DFT results

Task: estimate the r2SCAN result for Ti substituting for Cu at the Σ5 (310)[001] symmetric tilt grain boundary in θ-CuAl2 (areal solute density 1.1 atoms/nm²) (remark: may include another fault beside the boundary; a lower, rearranged form isn't counted).
Answer: shortest Ti-Cu distance 2.56 Å, shortest Ti-Al distance 2.66 Å and expansion normal to the boundary, relative to the clean one 0.06 Å